α-aluminum oxide in R-3c, V_O–V_O center, q = +1, S = 1/2, approximately Ci symmetry
functional: DFT-HSE06
sum of Al atomic spin populations: 0.71 electrons
sum of O atomic spin populations: 0.29 electrons

w-aluminum nitride, N_i, net charge +1, S = 1 spin state, roughly Cs-symmetric
functional: r2SCAN on HSE06 geometries
sum of Al atomic spin populations: 0.14 electrons
sum of N atomic spin populations: 1.86 electrons